| Crystal | Symmetry | Case | Functional | Remark | Result |
|---|---|---|---|---|---|
| amorphous InGaZnO₄ with 6.9 OH/nm² | - | band of the symmetric C-H stretch of CH3 bonded to Sn (2 modes per cell) at the reacting site after the step O-SnMe3* + H2O → O-SnMe2(OH)* + CH4 (earlier: SnMe4 binds at O-H and loses Me as CH4), simulation cell of 1.2 nm² | r²SCAN+rVV10 | one small patch, and a learned potential made the glass; the product may have lower forms | mean length of the stretching bonds 1.091 Å; Cartesian force constant between the bond's two atoms (along the bond) 31.1 eV/Å² |
| hexagonal hafnium | P6₃/mmc | In(Hf) center | r2SCAN meta-GGA | - | magnetic moment of In 0 μB; relaxation volume -1.4 Å³; shortest In-Hf distance 3.13 Å |
| adsorbed SiHF₂ on Si/Ti-terminated Ti₅Si₃(0001) | - | - | rev-vdW-DF2 | this method missed its lab check; the program warned about an electronic state | formation energy (against HF(g), SiH4(g) and H2(g)) -4.34 eV |
| Ti₃AlC(001)/monoclinic HfO₂(001)/Ti₃AlC(001) | - | Al atom (bonded to 8 Ti at 2.63 to 2.84 Å and 1 Nb at 2.65 Å; bonded to the added Nb; 0.3 Å into the electrode from the electrode's outer plane) at Nb on Hf's site (2.2 Å into the monoclinic HfO2(001) from the electrode's outer plane) in a stack | LAK ΔSCF on r²SCAN geometries | atoms' shifts narrowly missed their lab check; one small model of the interface; the stack's own moments are left out | core-level Al 2p binding energy (from the Fermi level, calibrated to one measured line) 71.30 eV |
| pristine (001) facet of C54-type TiSi₂ | - | C atom (bonded to O and Co; one of 2 alike) of intact adsorbed dicobalt hexacarbonyl tert-butylacetylene, surface coverage 0.64 nm⁻² | RPBE ΔSCF on r²SCAN+rVV10 geometries | not checked against measurements; the thin slab distorts; the surface is metastable, as it has a lower form; partly dissociated, with a bond stretched by over 18% | core-level C 1s binding-energy shift (relative to C bonded to O and Co in gaseous CCTBA, a mean over 6 such atoms, after adding the adsorbate-free surface's work function) -3.28 eV |
| near-interface Si vacancy at nitrided SiO₂ on the polar faces of 4H-SiC | - | 0.6 Å into the 4H-SiC from interface 1, the Si face, (0001), of 4H-SiC against nitrided SiO2, at a site bonded to 3 C + 1 N | HSE06 hybrid DFT | one site in one model; this method missed its lab check | isotropic C-13 hyperfine coupling of the atom with the most spin (charge state -2) 59.9 MHz |
| diamond-cubic germanium | Fd3̄m | V(Ge)-As(Ge) pair, charge-state-specific ground-state geometry | HSE06 hybrid DFT | the spin is unsure | relaxation volume (charge -1, Fermi level at the valence band top) -16.5 Å³; relaxation volume (charge -1, Fermi level at the conduction band bottom) -24.6 Å³; slope of the formation energy with tensile biaxial strain in the (001) plane (charge -1, Fermi level at the valence band top) 97 meV/%; slope of the formation energy with tensile strain under uniaxial stress along [110] (charge -1, Fermi level at the valence band top, minimum over orientations) 15 meV/%; slope of the formation energy with tensile strain under uniaxial stress along [110] (charge -1, Fermi level at the valence band top, maximum over orientations) 80 meV/% |
| (100) surface of δ-ZnCl₂ | - | reaction Zn(tfac)* + Cl* + Htfac(g) → Zn(tfac)2* + HCl(g) (tfac = trifluoroacetylacetonate) at a top Zn atom (originally bonded to 4 Cl), cell area 1.82 nm² | ωB97M-V//r²SCAN+rVV10 | not checked against measurements; a state may be metastable | reaction energy of the ligand's uptake 0.38 eV |
| β-silicon nitride | P6₃/m | O(N)-Al(Si) pair, N site with 3 Si ligands, mean bond length 1.73 Å, net spin moment 1 μB when the charge is -1 and 0 μB when it is -2 | r2SCAN meta-GGA | one charge is never the lowest (negative U); the pair isn't bound at some charges; from an extrapolated curve; such barriers missed their lab check, and real ones can be far lower | classical capture barrier from the configuration-coordinate curves (hole capture at charge -2) 1.54 eV |
| amorphous SiO2 with 4.1 OH per nm² | - | reaction O-H* + MgCp2 → O-Mg(C5H5)* + CpH (first ligand exchange), 1.45 nm² cell | HSE06-D3(BJ)//r²SCAN+rVV10 | not checked against measurements; one patch of a glass that a learned potential made; the reference surface relaxed to a lower form | reaction energy (from the separated reactants to the separated products) -0.88 eV; reaction energy (from the separated reactants to the separated products, at the best site found) -0.96 eV; reaction energy (from the separated reactants to the adsorbed products, before desorption) -1.58 eV; desorption energy of the gaseous product 0.70 eV |
| aqueous-phase Ge-O bond scission by H₃PO₄ in the SiGe oxide model cluster Ge(OH)₃-OSiH₃ | - | explicit solvation by 2 further H2O, 1 mol dm⁻³ etchant, by an associative mechanism | LC-ωPBE-D3(BJ)/SMD//B3LYP-D4 | this method missed its lab check; in ωB97M-V/SMD it lies below a neighboring minimum, so is no barrier from that side | Gibbs energy of the second transition state relative to the separated reactants (H transfer, 25 °C) 33.3 kJ/mol |
| solid CB4F6O (SMILES [O+]#C[B-](B(F)F)(B(F)F)B(F)F) | - | molecular solid, space group: P21/c, formula units per primitive cell: 8 | r²SCAN-D4//rev-vdW-DF2 | the same calculation in rev-vdW-DF2 missed its lab check on differences between like compounds; melting and decomposition are ignored | log10 of the vapor pressure in Pa (-75 °C) -3.4; log10 of the vapor pressure in Pa (-25 °C) 0.6; log10 of the vapor pressure in Pa (25 °C) 3.2; sublimation temperature at a vapor pressure of 1 Torr 275 K |
| the reaction Si3H8* → SiH3SiH2SiH2* + H* on Si-terminated CoSi2(111) precovered with 4.0 (Cp) per nm² | - | 1.49 nm² cell | r²SCAN+rVV10//rev-vdW-DF2 | the same calculation in rev-vdW-DF2 missed its lab check on clean surfaces' barriers; the layer has a lower arrangement that the search missed | activation barrier from the adsorbed reactant 1.33 eV; energy of the transition state relative to the gas-phase reactant 0.65 eV |
| CH₂CCHCCH(ads) on Ir(100) | - | - | detailed balance with unit sticking on RPBE//rev-vdW-DF2 | the same calculation in rev-vdW-DF2 missed its lab check on binding energies | log10 of the desorption rate constant in s⁻¹ (200 °C) -24.0; log10 of the desorption rate constant in s⁻¹ (300 °C) -16.2; log10 of the desorption rate constant in s⁻¹ (400 °C) -10.8 |
| rocksalt magnesia | - | V(Mg)-Ti(Mg) pair, charge +1, spin 1/2, about Cs symmetry, nucleus: Ti with 6 O at 1.87 to 2.11 Å, part of the defect, 4.57 Å from the atom with the most spin | HSE06 hybrid DFT | HSE06, which gave the structure, may spread the hole too far | net spin on the atom (in its Voronoi cell) -0.001 electrons; net d spin on the atom (in its PAW sphere) -0.001 electrons |
| hydroxylated α-Al₂O₃(0001), with 15.3 bridging OH per nm² | - | reaction O-H* + Si(NCO)4 → O-Si(NCO)3* + HNCO (first ligand exchange), simulation cell of area 1.37 nm² | rev-vdW-DF2//r²SCAN+rVV10 | r2SCAN+rVV10 missed its lab check on barriers | activation barrier (from the adsorbed state) 0.72 eV; transition-state energy (relative to the separated reactants) -0.11 eV; reverse barrier (from the adsorbed products) 1.08 eV; overall barrier (largest rise from any state to a later one, desorption included) 0.72 eV |
| pristine Co(0001) slab | - | band of the Mo-O stretch of O bonded to Co and Mo (one mode per cell) at the reacting site after the step MoO2Cl2 → MoO2Cl* + Cl*, simulation cell of 0.8 nm² | rev-vdW-DF2 | such values missed their lab check in r2SCAN+rVV10; the product may have lower forms | harmonic wavenumber 781 cm-1 |
| cubic indium(III) arsenide | F4̄3m | uniaxial strain ⊥ (100), zero transverse strain | r2SCAN meta-GGA | - | in-plane normal stress (along [010], at the highest stress, positive in tension) 4.21 GPa; in-plane normal stress (perpendicular to [010] in the plane, at the highest stress, positive in tension) 4.21 GPa; shortest In-As distance (among the unstrained crystal's neighbours, at the highest stress) 3 Å; longest In-As distance (among the unstrained crystal's neighbours, at the highest stress) 3.00 Å |
| cubic scandium trialuminide | Pm3̄m | random substitution of aluminum by zinc, 5.8 defects per 100 lattice sites, i.e. 8% of the Al sublattice | DFT (PBEsol) | - | root-mean-square displacement of the atoms from their lattice sites 0.02 Å; largest principal strain against the perfect crystal at equal volume (in any cell, uncertain by up to 2 points) 0.1 % |
| wurtzite gallium(III) nitride | - | V(Ga)-Mn(Ga) pair, charge +2, spin 5/2, about Cs symmetry, nucleus: Mn with 4 N at 1.68 to 1.87 Å, part of the defect and with the most spin | PBEsol on HSE06 geometries | transition-metal guests' couplings missed their lab check; a state with opposed spins is lower; the ground state is unsure; not a gapped ground state in this method; the orbital term is left out, and may be large | isotropic ⁵⁵Mn hyperfine coupling a -34.0 MHz; axial ⁵⁵Mn hyperfine coupling b (A∥ = a + 2b) -13.5 MHz |
| pristine (110) facet of Ta | - | ordered monolayer of the phosphonic acid C7H9O3P (R-PO(OH)2 → RPO3H* + ½ H2, R = benzyl) | optB88-vdW on rev-vdW-DF2 geometries | this kind of calculation missed its lab check | packing density with the lowest energy per molecule (out of 3.72, 4.35 and 5.21) 3.72 molecules/nm² |
| Al₂O₃/Al₀.₂₅Ga₀.₇₅N(0001) interface | - | O atom (bonded to 3 Al at 1.71 to 1.83 Å; 4.4 Å from the defect's centre; 5.0 Å into the amorphous Al2O3 from the interface at the Ga face (0001) of Al0.25Ga0.75N) at an O vacancy (charge +2; 3.6 Å into the amorphous Al2O3 from the interface at the Ga face (0001) of Al0.25Ga0.75N) in a stack | PBEsol ΔSCF on HSE06 geometries | atoms' shifts narrowly missed their lab check; one small model of the interface; the glass has partly ordered; includes a wider rearrangement of the stack | core-level O 1s binding-energy shift (relative to the same atom without the defect) 0.58 eV; initial-state part of the O 1s shift (relative to the same atom without the defect) 0.54 eV; final-state (screening) part of the O 1s shift (relative to the same atom without the defect) 0.04 eV |
| cubic rhodium silicide | P2₁3 | B20 structure, tensile strain along [100] with all other stress components zero | RPBE | the same calculation in r2SCAN missed its lab check | ideal tensile strength (first peak of the true stress) 5.61 GPa |
| diamond cubic silicon | Fd3̄m | Te(Si)-Se(Si) pair, spin-polarized, total moment 0 μB at charge state +2 and 1 μB at charge state +1 | HSE06 hybrid DFT | - | mass-weighted displacement ΔQ between the charge states (+2/+1) 0.97 amu^½ Å; largest displacement of an atom between the charge states (+2/+1) 0.09 Å |